First-principles data

Calculations on aluminum substituted for nitrogen in a stack of orthorhombic Hf$_{0.5}$Zr$_{0.5}$O$_{2}$ sandwiched between TiN(111) electrodes with 5.6 extra oxygen atoms per square nanometer (topmost electrode plane facing the oxide at interface 1, 6 Ti ligands, N$_{s}$ = 6.3×10¹³ cm⁻²) with r²SCAN (remark: one site in one model; the defect moves or rebonds away from this site) yield a minimum bond length at the Al atom (Al–O bond) of 1.85 Å and a q$_{B}$(Al), the net Bader charge of 1.60 e.